Computed values

| crystal | symmetry | system | functional | remark | result |
|---|---|---|---|---|---|
| N$_{3}$YZr$_{2}$ | P-3m1 | - | rev-vdW-DF2 | - | density of states within about 0.4 eV of the Fermi level 0.288 states/eV per atom |
| NiRh$_{4}$ | I4/mmm | - | r²SCAN | - | density of states within about 0.4 eV of the Fermi level 1.440 states/eV per atom |
| BaSbAs2 | C2/m | Bi substituting for Sb, 1 in 8 | HSE06 | - | density of states within about 0.4 eV of the Fermi level 0.047 states/eV per atom |
| CoNi$_{2}$PdSi$_{4}$ | Pm | - | LDA | - | density of states within about 0.4 eV of the Fermi level 0.294 states/eV per atom |
| delta-MoN | P63mc | Re substituting for Mo (site 1 of 2), 1 in 16 | HSE03 | - | density of states within about 0.4 eV of the Fermi level 0.283 states/eV per atom |
| rock-salt indium(II) selenide | Fm-3m | - | PBEsol+U | - | density of states within about 0.4 eV of the Fermi level 0.436 states/eV per atom |
| rock-salt tantalum monocarbide | Fm-3m | $\mathrm{Cu_{Ta}}$, 1 in 16 | HSE06 | - | density of states within about 0.4 eV of the Fermi level 0.278 states/eV per atom |
| WPt6In | P4/mmm | neutral W vacancy, 32-atom cell | HSE06 | - | density of states within about 0.4 eV of the Fermi level 0.374 states/eV per atom |
| HfSi$_{8}$TiZr$_{2}$ | Amm2 | - | HSE03 | - | density of states within about 0.4 eV of the Fermi level 0.249 states/eV per atom |
| Sr2Pd4PSb3 | P-4m2 | - | r²SCAN | - | density of states within about 0.4 eV of the Fermi level 0.463 states/eV per atom |
| ZrV2B2 | I4/mmm | - | HSE06 | - | density of states within about 0.4 eV of the Fermi level 0.375 states/eV per atom |
| As$_{4}$Cu$_{3}$NiSr$_{2}$ | P-4m2 | - | rev-vdW-DF2 | - | density of states within about 0.4 eV of the Fermi level 0.422 states/eV per atom |
| romarchite (stannous oxide) | - | - | rVV10 | - | density of states within about 0.4 eV of the Fermi level 0.027 states/eV per atom |
| CoFe$_{6}$Si | P4/mmm | $\mathrm{V_{Si}}$[0], 32-atom cell | r²SCAN | - | density of states within about 0.4 eV of the Fermi level 0.493 states/eV per atom; spin polarisation near the Fermi level -29.98 %; net spin moment of the cell 69.3 μB; largest spin moment on one atom 2.929 μB |
| Al$_{5}$Co$_{2}$ | P6$_{3}$/mmc | $\mathrm{Sn_{Al}}$ (next to 10 Al and 3 Co), 1 in 20 | PBEsol | - | density of states within about 0.4 eV of the Fermi level 0.291 states/eV per atom |
| SCOC | I4/mmm | $\mathrm{I_{Cl}}$, 1 in 10 | BEEF-vdW | - | density of states within about 0.4 eV of the Fermi level 0.133 states/eV per atom |
| PuRh$_{2}$Si$_{2}$ | I4/mmm | - | GAM | not the ground state | density of states within about 0.4 eV of the Fermi level 1.455 states/eV per atom; spin polarisation near the Fermi level 70.24 %; largest spin moment on one atom 5.296 μB |
| Ca$_{2}$Zn$_{3}$ | Immm | - | HISS | - | density of states within about 0.4 eV of the Fermi level 0.434 states/eV per atom |
| Ga$_{5}$IrZr$_{3}$ | P31m | $\mathrm{Sn_{Ga}}$ (12-fold site), 1 in 15 | HSE06 | - | density of states within about 0.4 eV of the Fermi level 0.367 states/eV per atom |
| Sc5GaTe4 | I4/m | neutral Te vacancy, 30-atom cell | r2SCAN+SOC | - | density of states within about 0.4 eV of the Fermi level 0.532 states/eV per atom |
| Ag$_{4}$Bi$_{4}$Ca$_{3}$Pb | Cm | - | PBEsol | - | density of states within about 0.4 eV of the Fermi level 0.136 states/eV per atom; energy of mixing from CaAgBi and PbAgBi in the P63mc structure 9.499 meV/atom |
| La2Pd2PAsO2 | P4mm | - | PBEsol | - | density of states within about 0.4 eV of the Fermi level 0.407 states/eV per atom |
| Cl$_{4}$ORuTl | - | $\mathrm{V_{Ru}}$[0] in a sheet, 28-atom cell | r²SCAN | - | density of states within about 0.4 eV of the Fermi level 0.471 states/eV per atom |
| Ba3Cu4P4 | P-3m1 | Zr substituting for Ba (site 2 of 2), 1 in 9 | r²SCAN | - | density of states within about 0.4 eV of the Fermi level 0.346 states/eV per atom |